Calculated properties

crystal, system, theory, remark, result
gaseous Rh(MeCp)⁺, "doublet, cation of: (methylcyclopentadienyl)rhodium", ωB97X-D3(BJ), -, zero-point vibrational energy (ZPVE) 3.040 eV
gaseous Si(CF3)F⁺, "doublet, cation of: fluoro(trifluoromethyl)silicon", ωB97X-D3(BJ), -, zero-point vibrational energy (ZPVE) 0.445 eV; lowest harmonic vibrational wavenumber 39 cm-1; largest harmonic wavenumber 1358 cm-1
gaseous Mg(NMe2)(OH)⁻, "doublet, anion of: (dimethylamido)(hydroxo)magnesium", ωB97X-D3(BJ), -, zero-point vibrational energy (ZPVE) 2.519 eV
gaseous MnCl(CO)5, name: pentacarbonylchloromanganese, ωB97X-D3(BJ), -, zero-point vibrational energy (ZPVE) 1.217 eV
gaseous RhMeCl⁺, "triplet, cation of: chloro(methyl)rhodium", ωB97X-D3(BJ), -, zero-point vibrational energy (ZPVE) 0.999 eV; lowest harmonic vibrational wavenumber 109 cm-1; largest harmonic wavenumber 3228 cm-1
gaseous Te2, name: ditellurium, ωB97X-D3(BJ), -, zero-point vibrational energy (ZPVE) 0.018 eV; harmonic wave number ν̃_harm 296 cm-1
gaseous VOBr2, name: dibromooxovanadium, ωB97X-D3(BJ), -, zero-point vibrational energy (ZPVE) 0.138 eV
gaseous GaCl2(OtBu), name: (tert-butoxo)dichlorogallium, ωB97X-D3(BJ), -, zero-point vibrational energy (ZPVE) 3.521 eV
gaseous ScH2, name: scandium dihydride, ωB97X-D3(BJ), -, zero-point vibrational energy (ZPVE) 0.214 eV
gaseous TiCpBr, name: bromo(cyclopentadienyl)titanium, ωB97X-D3(BJ), -, zero-point vibrational energy (ZPVE) 2.307 eV
gaseous CH2FCF3⁺, "doublet, cation of: 1,1,1,2-tetrafluoroethane", ωB97X-D3(BJ), -, zero-point vibrational energy (ZPVE) 1.183 eV; lowest harmonic vibrational wavenumber 75 cm-1; largest harmonic wavenumber 3217 cm-1
gaseous AuMe(CNMe)⁺, "doublet, cation of: methyl(methyl isocyanide)gold", ωB97X-D3(BJ), -, zero-point vibrational energy (ZPVE) 2.212 eV
gaseous SiH2(OSiH3)⁺, "singlet, cation of: dihydrido(siloxo)silicon", ωB97X-D3(BJ), -, zero-point vibrational energy (ZPVE) 1.266 eV; lowest harmonic vibrational wavenumber 24 cm-1; largest harmonic wavenumber 2382 cm-1
gaseous GeH2(NH3), name: amminedihydridogermanium, ωB97X-D3(BJ), -, zero-point vibrational energy (ZPVE) 1.432 eV; lowest harmonic vibrational wavenumber 135 cm-1; largest harmonic wavenumber 3638 cm-1
gaseous SO2(OH)⁻, "singlet, anion of: hydroxodioxosulfur", ωB97X-D3(BJ), -, zero-point vibrational energy (ZPVE) 0.582 eV; lowest harmonic vibrational wavenumber 197 cm-1; largest harmonic wavenumber 3789 cm-1
gaseous SnBr2⁺, "doublet, cation of: tin dibromide", ωB97X-D3(BJ), -, zero-point vibrational energy (ZPVE) 0.039 eV
gaseous CF2=CFCH=CH2⁺, "doublet, cation of: 1,1,2-trifluoro-1,3-butadiene", ωB97X-D3(BJ), -, zero-point vibrational energy (ZPVE) 1.727 eV
gaseous InEt2(hmds)⁻, "doublet, anion of: (bis(trimethylsilyl)amido)diethylindium (INCA-1)", ωB97X-D3(BJ), -, zero-point vibrational energy (ZPVE) 9.731 eV
gaseous GeH(OMe)3⁻, "doublet, anion of: trimethoxygermane", ωB97X-D3(BJ), the ion is at best metastable, zero-point vibrational energy (ZPVE) 3.568 eV
gaseous IO⁻, "singlet, anion of: iodine monoxide", ωB97X-D3(BJ), -, zero-point vibrational energy (ZPVE) 0.039 eV; harmonic wave number ν̃_harm 632 cm-1
gaseous Ti(NMe2)(OH)3, name: (dimethylamido)trihydroxotitanium, ωB97X-D3(BJ), -, zero-point vibrational energy (ZPVE) 3.287 eV
gaseous SiH(SiH3)2, name: hydridobis(silyl)silicon, ωB97X-D3(BJ), -, zero-point vibrational energy (ZPVE) 1.585 eV
gaseous CoCl(NH2), name: amidochlorocobalt, ωB97X-D3(BJ), -, zero-point vibrational energy (ZPVE) 0.688 eV; lowest harmonic vibrational wavenumber 51 cm-1; largest harmonic wavenumber 3661 cm-1
gaseous ZrCl3(OMe)⁺, "doublet, cation of: trichloro(methoxo)zirconium", ωB97X-D3(BJ), -, zero-point vibrational energy (ZPVE) 1.135 eV
gaseous Si(tBu)F3⁻, "doublet, anion of: (tert-butyl)trifluorosilane", ωB97X-D3(BJ), the ion is at best metastable, zero-point vibrational energy (ZPVE) 3.515 eV
gaseous PtH2, name: platinum dihydride, ωB97X-D3(BJ), -, zero-point vibrational energy (ZPVE) 0.356 eV
gaseous Ir(MeCp)(CO)2⁺, "doublet, cation of: dicarbonyl(methylcyclopentadienyl)iridium", ωB97X-D3(BJ), -, zero-point vibrational energy (ZPVE) 3.552 eV
gaseous SnF2(NH2)2⁻, "doublet, anion of: diamidodifluorotin", ωB97X-D3(BJ), -, zero-point vibrational energy (ZPVE) 1.461 eV
gaseous TaCl(OH)⁻, "triplet, anion of: chloro(hydroxo)tantalum", ωB97X-D3(BJ), a ground state's spin is unsure, zero-point vibrational energy (ZPVE) 0.349 eV; lowest harmonic vibrational wavenumber 48 cm-1; largest harmonic wavenumber 4073 cm-1
gaseous Si(OtBu)3⁻, "singlet, anion of: tris(tert-butoxo)silicon", ωB97X-D3(BJ), -, zero-point vibrational energy (ZPVE) 10.319 eV
gaseous IrCp(thf)⁻, "quartet, in loosely held pieces, anion of: (cyclopentadienyl)(tetrahydrofuran)iridium", ωB97X-D3(BJ), a ground state's spin is unsure, zero-point vibrational energy (ZPVE) 5.469 eV
gaseous Ru(C4H6)(CO)2⁺, "doublet, cation of: (butadiene)dicarbonylruthenium", ωB97X-D3(BJ), -, zero-point vibrational energy (ZPVE) 2.908 eV